First-principles data

RaSrSTe (R3m), +3% [0001] uniaxial strain, lateral dimensions fixed by DFT-HSE06 => calculated band gap Eg 2.48 eV
wurtzite MgTe, uniaxially strained by -2% along [11-20] by LAK => calculated minimum vertical band gap 3.168 eV; vs measured: unstrained MgTe (β, wurtzite, P63mc): band gap 3.49 eV (direct)
HfTi3C2N2 (Pmmm) by PET-MAD-S 1.6 (machine-learned potential) (remark: without LO-TO splitting) => highest-frequency Γ mode without LO–TO splitting 685 cm⁻¹
ScGaAl (P4/nmm) by DFT-r2SCAN => formation energy per atom -0.55 eV atom⁻¹
Ba2MgSb2 (Cmc2_1) by DFT-PBEsol => speed of sound (shear waves, polycrystal) 1.915 km/s, elastic-constant Debye temperature TD 190.1 K
Sn2SeS3 (C2) by DFT-r2SCAN => Se–neighbour distance averaged over the 2 closest atoms 2.534 Å, S–neighbour distance averaged over the 2 closest atoms 2.415 Å
BaSrF2 (R-3m) by HSE12s => single-crystal elastic constant C44 18.35 GPa, Hill-averaged Poisson ratio 0.297, vL (polycrystal) 3.894 km/s, speed of sound (shear waves, polycrystal) 2.092 km/s, elastic-constant Debye temperature TD 228.0 K
YAlSe3 (R3m), in the BiAlSe3 lattice by rVV10 => lowest zone-centre optic mode frequency (negative when imaginary) -32.12 cm⁻¹
CaCdAl8O14 (C2), uniaxially strained by +0.75% along [010] by DFT-r2SCAN => maximum distance from O to its first-shell neighbors 1.802 Å
GeSiO4 (Pmmm) by DFT-r2SCAN => lowest zone-centre optic mode frequency (negative when imaginary) 168.8 cm⁻¹, average lattice thermal conductivity at 300 K 37.49 W/m·K, direction-averaged lattice contribution to the thermal conductivity at 300 K with every element isotopically pure 39.12 W/m·K
Sn4HfS4Se6 (P3m1) by rVV10 => lowest zone-centre optic mode frequency (negative when imaginary) 13.07 cm⁻¹
NaAgGa2Te4 (I-4) by DFT-HSE06 (remark: without LO-TO splitting) => highest-frequency Γ mode without LO–TO splitting 207 cm⁻¹
CsKSb2SSe3 (P1) by DFT-r2SCAN => calculated band gap Eg 1.82 eV
MgZnHgCl6 (Cm) by r2SCAN+D3(BJ) => volume per atom 23.1 Å3/atom
PdGaSn (F-43m), in the PdAlSn lattice by DFT-HSE06 => calculated band gap Eg 0.00 eV
Sn3Ge3S2Se2Te2 (Cm) by DFT-r2SCAN (remark: doubtful: it relaxed to a cell whose proportions differ from the given one's by over 8%) => volume per atom 27.3 Å3/atom
RuCuAl6 (Cmmm) by DFT-r2SCAN => ρ 4.567 g/cc, average nearest-neighbor distance 2.608 Å, cell parameter a 5.461 Å, cell parameter along the b axis 15.16 Å, cell length c 2.867 Å, average distance from the Ru site to its 12 nearest neighbors 2.642 Å
TaMo5 (Cmmm), at 10 GPa by WC => electronic density of states near the Fermi level (within about 0.2 eV) 0.500 states/eV per atom
Ga6N2P2SbAs (P1) by MACE-MPA-0 (machine-learned potential) => lowest zone-centre optic mode frequency (negative when imaginary) 66.86 cm⁻¹
ZrTeH2 (R-3m) by optB88-vdW => volume per atom 15.1 Å3/atom
In3Al4P4As3 (R3m), at 4 GPa by DD-r2SCANH => calculated minimum vertical band gap 2.273 eV
Pt3CuAl2 (P4/mmm) by DFT-HSE06 => calculated band gap Eg 0.00 eV
GaAl4P5 (I-4), -0.5% equibiaxial strain in (110) by DFT-PBEsol => lowest zone-centre optic mode frequency (negative when imaginary) 130.7 cm⁻¹, mean electronic dielectric constant ε∞ 8.719, isotropically averaged refractive index n(λ → ∞) 2.953
MgZrAuPd (F-43m) by DFT-HSE06 (remark: without LO-TO splitting) => highest-frequency Γ mode without LO–TO splitting 249 cm⁻¹
Pd2AgS3 (P-3m1) by r2SCAN+SOC => calculated band gap Eg 0.16 eV
Cu3Rh2Pt (P3m1) by SevenNet-l3i5 (machine-learned potential) => single-crystal elastic constant C44 51.80 GPa, Hill-averaged Poisson ratio 0.360, vL (polycrystal) 4.809 km/s, speed of sound (shear waves, polycrystal) 2.252 km/s, elastic-constant Debye temperature TD 316.6 K
Mg2Hg2ZnS5 (Cm) by DFT-PBEsol => CBM effective mass 0.16 mₑ
TiPt2Ag (I4/mmm) by PET-OMat-S (machine-learned potential) => volume per atom 15.7 Å3/atom
AgAlSe2 (R-3m) by WC => calculated minimum vertical band gap 1.174 eV; vs measured: AgAlSe2 (chalcopyrite, I-42d): band gap 2.55 eV
Cd4Zn3S6Se (R3m), -1% equibiaxial strain in (0001) by DFT-PBEsol => lowest zone-centre optic mode frequency (negative when imaginary) 24.20 cm⁻¹
CoPt3 (C2/m), +3.6% biaxial strain in the (001) plane, other dimensions held by MEAM (force field) => lowest zone-centre optic mode frequency (negative when imaginary) 81.53 cm⁻¹
TiAu2 (I4/mmm), uniaxially strained by +2.4% along [100] by MS1 => total magnetic moment per atom 0.15 μB per atom